Computed values

transition-state theory on optB88-vdW//r2SCAN+rVV10 gives the reaction HfCp(NMe2)3 → Hf(C5H5)(NMe2)2* + NMe2* (opening one of the surface's Si-O bonds; HfCp(NMe2)3 = (cyclopentadienyl)tris(dimethylamido)hafnium) on amorphous SiO2 after drying, with exposed, strained Si and a free OH coverage of 1.4 per nm² (1.45 nm² surface unit cell, gas-phase pressure of 10 Pa) (remark: r2SCAN+rVV10 missed its lab check on sticking probabilities; a lower path may exist; an unconfirmed saddle; one patch of a glass that a learned potential made; the adsorbed molecule has a nearly broken bond; the slab has a lower form; with estimated vibrations) a log10 of the net rate per site in s⁻¹ at 150 °C, for this reaction in the absence of competing ones of 2.6, a log10 of the net rate per site in s⁻¹ at 250 °C, for this reaction in the absence of competing ones of 4.1, a log10 of the net rate per site in s⁻¹ at 350 °C, for this reaction in the absence of competing ones of 4.0 and a log10 of the net rate per site in s⁻¹ at 450 °C, for this reaction in the absence of competing ones of 4.0.